r2SCAN+rVV10 gives the reaction SiC3H9* + Cl* → SiC2H6Cl* + CH3* at a full inhibitor layer of chlorotrimethylsilane (bound by SiMe3Cl → SiC3H9* + Cl*; 2.2 per nm²) on TiN (100), bare (supercell area of 1.78 nm²) (remark: this method missed its lab check on layers' densities and losses) a barrier height of 1.07 eV.

HSE06-D3(BJ)//r2SCAN+rVV10 predicts that the reaction MoF6 → MoF5* + F* on amine-functionalized monoclinic HfO₂(001) bearing 3.8 bridging NH₂ and 3.8 bridging OH groups per square nanometer (supercell area of 1.06 nm²) (remark: r2SCAN+rVV10 missed its lab check on barriers; includes a surface proton's move; other bonds change too; the slab has a lower form) has an Ea from the adsorbed state of 0.26 eV.

rev-vdW-DF2//r2SCAN+rVV10 predicts that the reaction Mo(CO)2(NO)* + H2 → MoH(CO)2(NO)* + H* (with that H on an atom that held the fragment) on amorphous SiO2 with 4.1 OH per nm², carrying the product of O-H* + Mo(MeCp)(CO)2(NO) → O-Mo(CO)2(NO)* + MeCpH (supercell area of 1.45 nm²) (remark: not checked against measurements; one patch of a glass that a learned potential made; the slab has a lower form) has an Ea from the adsorbed state of 0.99 eV, an ETS relative to the separated reactants of 0.73 eV and an energy change of reaction from isolated reactants to adsorbed products of 0.65 eV.